Calculated properties

Q: What does r²SCAN+rVV10 give for Hf₀.₃₈Zr₀.₂₉La₀.₂₁Al₀.₁₂O₁.₈₃₅ glass (remark: a learned potential made the glass)?
A: The cv (harmonic, 100 K) is 0.146 J g⁻¹ K⁻¹, the cv (harmonic, 150 K) is 0.218 J g⁻¹ K⁻¹, the cv (harmonic, 200 K) is 0.275 J g⁻¹ K⁻¹, the cv (harmonic, 250 K) is 0.316 J g⁻¹ K⁻¹, the cv (harmonic, 300 K) is 0.346 J g⁻¹ K⁻¹ and the cv (harmonic, 400 K) is 0.384 J g⁻¹ K⁻¹.

Q: What does r²SCAN+rVV10 give for As₁₇Ge₃₃Te₅₀ glass (remark: a learned potential made the glass)?
A: The cv (harmonic, 500 K) is 0.245 J g⁻¹ K⁻¹ and the cv (harmonic, 600 K) is 0.246 J g⁻¹ K⁻¹.

Task: estimate the r2SCAN result for Al₁₂W₅₁Y₂₀Zr₁₇ glass (remark: a learned potential made the glass).
Answer: mass density (ρ) 10.6 g/cm^3

Task: estimate the r²SCAN+rVV10 result for amorphous As19Ge10Se50Te21 (remark: a learned potential made the glass).
Answer: mass density (ρ) 4.632 g/cm^3, tensile modulus 16.228 GPa, ⟨CN⟩ 2.420, bond length averaged over all bonds 2.480 Å and formation energy E_f -0.039 eV/atom